First-principles data

Calculations on subsurface nitrogen occupying an interstitial position in Rh(100) (N in its lowest-energy position at 2.15–4.3 Å depth, 1.7 atoms nm⁻²) with rev-vdW-DF2 yield a vertical offset of N above the highest atoms of the clean substrate of -3.67 Å, a N–Rh nearest-neighbour distance of 2.00 Å and a net charge on nitrogen (Bader partitioning) of -0.83 e. With rev-vdW-DF2, we obtain for substitutional N at the Ni site 1.7 Å below the Ni/Si-terminated NiSi(111) surface (b < a < c setting, N relaxes off-site) a vertical offset of N above the highest atoms of the clean substrate of 0.21 Å, a N displacement from the ideal lattice site of 2.01 Å, a N–Si nearest-neighbour distance of 1.74 Å, a net charge on nitrogen (Bader partitioning) of -2.15 e and a maximum relaxation distance of any host atom of 0.72 Å. Calculations on Si-terminated hexagonal MoSi2(10-11) with one Mo atom 1.2 Å below the surface replaced by N (off-site relaxation of N) with rev-vdW-DF2 yield a vertical offset of N above the highest atoms of the clean substrate of -0.20 Å, a N displacement from the ideal lattice site of 2.33 Å, a N–Si nearest-neighbour distance of 1.79 Å, a net charge on nitrogen (Bader partitioning) of -2.08 e and a maximum relaxation distance of any host atom of 0.65 Å. Calculations on N absorbed interstitially just under the Al-terminated (001) surface of CuAl2 (θ phase) (least strongly bound atom of the N adlayer (9.6 nm⁻², 7 per cell), lowest-energy site at a depth of 2.15 to 4.3 Å, other adatoms remaining on the surface) with rev-vdW-DF2 (remark: the layer reconstructs the surface, and other reconstructions may be lower; a whole plane shifted sideways, so it may depend on the slab's size; metastable, as a structure with another adatom moved lies lower) yield a vertical offset of N above the highest atoms of the clean substrate of -3.59 Å, a N–Al nearest-neighbour distance of 1.87 Å, a r(N···N) to the closest other N in the layer of 4.83 Å and a net charge on nitrogen (Bader partitioning) of -2.39 e. With rev-vdW-DF2, we obtain for the transition state for diffusion of N into the Ru(0001) surface (1.7 N atoms/nm², between its most stable site on the surface and that up to 2.15 Å deep) a vertical offset of N above the highest atoms of the clean substrate of -0.79 Å, a N–Ru nearest-neighbour distance of 1.80 Å and a net charge on nitrogen (Bader partitioning) of -0.88 e. With rev-vdW-DF2, we obtain for Ir(211) (stepped surface) with N on one top-plane Ir site (off-site relaxation of N) a vertical offset of N above the highest atoms of the clean substrate of 0.85 Å, a N displacement from the ideal lattice site of 2.19 Å, a N–Ir nearest-neighbour distance of 1.85 Å, a net charge on nitrogen (Bader partitioning) of -0.62 e and a maximum relaxation distance of any host atom of 0.16 Å. With rev-vdW-DF2, we obtain for one N atom filling a single Al vacancy in the top atomic layer of the Al-terminated (110) facet of Al3Ti (off-site relaxation of N) a vertical offset of N above the highest atoms of the clean substrate of -0.97 Å, a N displacement from the ideal lattice site of 1.56 Å, a N–Al nearest-neighbour distance of 1.92 Å, a N–Ti nearest-neighbour distance of 1.96 Å, a net charge on nitrogen (Bader partitioning) of -2.22 e and a maximum relaxation distance of any host atom of 0.19 Å. Calculations on the N/W(110) penetration TS (the most weakly bound atom of an adsorbed layer of 5.3 N atoms/nm² (3 per cell), with the others left on the surface, between its most stable site up to 2.15 Å deep and that 2.15 to 4.3 Å deep) with rev-vdW-DF2 yield a vertical offset of N above the highest atoms of the clean substrate of -3.23 Å, a N–W nearest-neighbour distance of 1.96 Å, a r(N···N) to the closest other N in the layer of 5.15 Å and a net charge on nitrogen (Bader partitioning) of -1.42 e. Calculations on subsurface N_i in Al3Ta(110) (Al termination) (most stable subsurface site within 2.15 Å of the surface, 1.4 N per nm²) with rev-vdW-DF2 yield a vertical offset of N above the highest atoms of the clean substrate of -2.57 Å, a N–Al nearest-neighbour distance of 1.99 Å, a N–Ta nearest-neighbour distance of 2.03 Å and a net charge on nitrogen (Bader partitioning) of -2.22 e. Calculations on Al/Sc-terminated Al3Sc(111) with one Sc atom 0.2 Å below the surface replaced by N (off-site relaxation of N) with rev-vdW-DF2 (remark: run without spin, though it may be magnetic; metastable, as a structure with a displaced host atom lies lower) yield a vertical offset of N above the highest atoms of the clean substrate of -1.27 Å, a N displacement from the ideal lattice site of 1.97 Å, a N–Al nearest-neighbour distance of 1.98 Å, a N–Sc nearest-neighbour distance of 2.21 Å, a net charge on nitrogen (Bader partitioning) of -2.50 e and a maximum relaxation distance of any host atom of 0.17 Å. With rev-vdW-DF2, we obtain for atomic N on the Pt(111) surface (the most weakly bound atom of an adsorbed layer of 4.2 N atoms/nm² (2 per cell), with the others left on the surface, most stable site) (remark: metastable, as a structure with two adatoms bonded lies lower) a vertical offset of N above the highest atoms of the clean substrate of 1.16 Å, a N–Pt nearest-neighbour distance of 1.95 Å, a r(N···N) to the closest other N in the layer of 4.27 Å and a net charge on nitrogen (Bader partitioning) of -0.53 e. With rev-vdW-DF2, we obtain for a single nitrogen atom substituted into the titanium lattice 4.5 Å beneath the (0001) face (off-site relaxation of N) (remark: magnetic, but relaxed without spin) a vertical offset of N above the highest atoms of the clean substrate of -3.36 Å, a N displacement from the ideal lattice site of 2.09 Å, a N–Ti nearest-neighbour distance of 2.02 Å, a net charge on nitrogen (Bader partitioning) of -1.69 e and a maximum relaxation distance of any host atom of 0.14 Å.